- F interstitial in amorphous InGaZnO4 (cooling rate 3 K/ps), mean over sites: DD-PBE0 + transition-state theory with r2SCAN prefactors (remark: a learned potential made the glass; not checked against measurements; a lower hop is often missed; one hop doesn't show how mobile it is) log10 of the lowest-barrier hop's rate per second (charge -1, F moves to another place, at 100 °C) -0.1, log10 of the lowest-barrier hop's rate per second (charge -1, F moves to another place, at 250 °C) 3.7, log10 of the lowest-barrier hop's rate per second (charge -1, F moves to another place, at 400 °C) 5.7